Q: What does PBE0@PBE give for zinc blende germanium carbide [F-43m] (+1% biaxial strain in the (001) plane)?
A: The calculated band gap is 2.8 eV.

Q: What does MACE-MPA-0 (machine-learned potential) give for Cs2LiBiBr6 [Fm-3m] (-1% uniaxial strain along [111])?
A: The energy relative to the unstrained cell is 0.248 meV/atom and the uniaxial stress, positive in tension is -0.220 GPa.

Task: estimate the PET-OMat-S (machine-learned potential) result for hexagonal W3AlC2 [P6_3/mmc].
Answer: bulk modulus 231 GPa

Q: What does PBE give for trigonal ordered Cd0.5Zn0.5S0.5Se0.5 [P3m1]?
A: The mean electron mass is 0.11 electron masses.

Task: estimate the revPBE result for cubic Mn3AlC [Pm-3m].
Answer: calculated band gap 0.0 eV

Measurements on GdAlO3 (Pnma) find an ordered moment of 6.1 μB (for Gd, below 0.83 of the Néel temperature, neutron diffraction).
Task: estimate the LDA result for GdAlO3 [P3m1].
Answer: hole mass (harmonic mean over directions) 1.615 m_e and largest spin moment on one atom 6.763 μB

Q: What does PBEsol give for hexagonal AgBeSb [P6_3mc]?
A: The energy of formation is 0.2 eV per atom.

Q: What does rev-vdW-DF2 give for monoclinic Zn3GeO4 [Cm]?
A: The lattice constant a is 5.614 Å, the lattice constant b is 5.474 Å, the lattice constant c is 6.988 Å, the density is 5.274 g/cm³, the mean distance to the nearest neighbour is 1.943 Å and the β of the conventional cell is 102.7 °.

Q: What does PBEsol give for FeCo2NiB4 [Pm] (-1% uniaxial strain along [010]) (remark: doubtful)?
A: The density of states within about 0.2 eV of the Fermi level is 0.274 states/eV per atom.

Q: What does CHGNet 0.3.0 (machine-learned potential) give for cubic RbTl2Bi [Fm-3m]?
A: The volume is 36 Å³ per atom.

Q: What does PBEsol give for monoclinic Pd3Ag3Sn2 [Pm] (on the lattice of Ni3Ag3Sn2)?
A: The density of states within about 0.2 eV of the Fermi level is 0.407 states/eV per atom.

Q: What does PBE give for monoclinic ordered TiTa0.5Nb0.5N2 [P2/m] (+3.6% shear strain between [001] and [010])?
A: The density of states within about 0.2 eV of the Fermi level is 0.446 states/eV per atom, the energy relative to the unstrained cell is 6.562 meV/atom and the shear stress is 5.802 GPa.